First-principles data

DFT-r2SCAN gives SrIrV₂O₈ (P3̄m1) a quadrupole coupling size (V) of 1.03 MHz and a highest NQR line (V) of 0.212 MHz. DFT-r2SCAN gives SrNiSn₄ (Cmcm) a quadrupole coupling size (Ni) of 3.14 MHz and a highest NQR line (Ni) of 1.60 MHz. r²SCAN+rVV10 gives LiClO₄·3H₂O (P6₃mc) a quadrupole coupling size (H) of 0.276 MHz, a highest NQR line (H) of 0.215 MHz, a field gradient Vzz (Cl) of -0.44 ×10²¹ V/m², a field gradient's asymmetry (Cl) of 0.00, a quadrupole coupling size (Cl) of 0.876 MHz and a highest NQR line (Cl) of 0.438 MHz. r²SCAN+rVV10 predicts that C15H12ClN3O (P-1) has a quadrupole coupling size (Cl) of 68.1 MHz and a highest NQR line (Cl) of 34.1 MHz. DFT-r2SCAN predicts that NbNiCu (P6/mmm) has a quadrupole coupling size (Ni) of 12.0 MHz, a highest NQR line (Ni) of 6.01 MHz, a field gradient Vzz (Cu) of 0.35 ×10²¹ V/m², a field gradient's asymmetry (Cu) of 0.00, a quadrupole coupling size (Cu) of 1.86 MHz and a highest NQR line (Cu) of 0.929 MHz. r²SCAN+rVV10 gives Tl₂SeBr₂Cl₄ (I4/m) a quadrupole coupling size (Br) of 317 MHz, a highest NQR line (Br) of 158 MHz, a field gradient Vzz (Cl) of 20.3 ×10²¹ V/m², a field gradient's asymmetry (Cl) of 0.01, a quadrupole coupling size (Cl) of 40.1 MHz and a highest NQR line (Cl) of 20.1 MHz. DFT-r2SCAN predicts that ordered RbMg₁.₅Hg₀.₅F₆ (R3̄m) has a quadrupole coupling size (Mg) of 12.4 MHz and a highest NQR line (Mg) of 3.66 MHz. r²SCAN+rVV10 gives KScSe2 (R-3m) a quadrupole coupling size (Sc) of 1.06 MHz, a highest NQR line (Sc) of 0.228 MHz, a field gradient Vzz (Se) of -0.88 ×10²¹ V/m² and a field gradient's asymmetry (Se) of 0.00. DFT-r2SCAN predicts that Fe₅GaAl₂ (I4/mmm) has a quadrupole coupling size (Al) of 2.97 MHz and a highest NQR line (Al) of 0.884 MHz. r²SCAN+U predicts that NaIn₂VF₆ (R3̄m) has a quadrupole coupling size (In) of 5.00 MHz, a highest NQR line (In) of 0.832 MHz, a field gradient Vzz (V) of 8.76 ×10²¹ V/m², a field gradient's asymmetry (V) of 0.01, a quadrupole coupling size (V) of 11.0 MHz and a highest NQR line (V) of 2.36 MHz. DFT-r2SCAN gives Zr₃NiAl₂N (Fd3̄m) a quadrupole coupling size (Ni) of 8.51 MHz, a highest NQR line (Ni) of 4.26 MHz, a field gradient Vzz (Al) of -0.27 ×10²¹ V/m², a field gradient's asymmetry (Al) of 0.00, a quadrupole coupling size (Al) of 0.970 MHz and a highest NQR line (Al) of 0.291 MHz. DFT-r2SCAN predicts that barium bromate (Fdd2) has a quadrupole coupling size (Br) of 338 MHz and a highest NQR line (Br) of 169 MHz. DFT-r2SCAN gives BaRuRhAs₂ (I4̄m2) a quadrupole coupling size (Ru) of 6.52 MHz, a highest NQR line (Ru) of 1.96 MHz, a field gradient Vzz (Rh) of 2.67 ×10²¹ V/m², a field gradient's asymmetry (Rh) of 0.00, a field gradient Vzz (As) of 4.16 ×10²¹ V/m² and a field gradient's asymmetry (As) of 0.95. DFT-r2SCAN gives RbLuO₂ (R3̄m) a quadrupole coupling size (Lu) of 1615 MHz, a highest NQR line (Lu) of 346 MHz, a field gradient Vzz (O) of -0.24 ×10²¹ V/m², a field gradient's asymmetry (O) of 0.00, a quadrupole coupling size (O) of 0.147 MHz and a highest NQR line (O) of 0.044 MHz. DFT-r2SCAN gives ScZr₂ZnN (P4/mmm) a quadrupole coupling size (Zr) of 71.6 MHz, a highest NQR line (Zr) of 21.1 MHz, a field gradient Vzz (Zn) of -0.77 ×10²¹ V/m², a field gradient's asymmetry (Zn) of 0.00, a quadrupole coupling size (Zn) of 2.27 MHz and a highest NQR line (Zn) of 0.682 MHz. DFT-r2SCAN predicts that Sr₂CaPd₄As₃ (P4̄m2) has a quadrupole coupling size (Ca) of 3.47 MHz and a highest NQR line (Ca) of 0.743 MHz.